## La$_2$O$_6$PbSn (R3, #146)
WC results
computed bandgap: 2.7 eV

## CaCd$_2$Se$_4$Zn (R3m, #160)
PET-MAD-S 1.6 (machine-learned potential) results
ΔE$_f$: -1.1 eV per atom

## C$_4$V$_3$Zr (Pm-3m, #221), in the unit cell of TaV$_3$C$_4$
PBEsol+DMFT results
largest screened d-shell local moment in the paramagnetic phase: 0.130 μ_B
maximum short-time (τ = 0) d-shell moment: 1.730 μ_B
ratio of the quasiparticle effective mass to the band mass: 1.168

## AgGaSc (Cmcm, #63)
DFT-PBEsol results
volume: 18 Å³/atom

## CrNi$_4$ (I4/m, #87)
DFT-HSE06 results
volume: 10 Å³/atom

## Br$_6$PtSe$_2$ (P-1, #2)
rVV10 results
volume: 31 Å³/atom

## CuGeTa (P6$_3$/mmc, #194)
HISS results
electronic density of states near the Fermi level (within about 0.2 eV): 0.518 states/eV per atom
elastic tensor component C$_{11}$: 84.84 GPa
elastic tensor component C$_{12}$: 327.6 GPa
elastic tensor component C$_{13}$: 156.4 GPa
elastic tensor component C$_{33}$: 268.9 GPa
elastic tensor component C$_{44}$: 98.02 GPa

## CoPt$_4$ (I4/m, #87)
PBEsol+SOC results
net spin moment: 0.6 μB/atom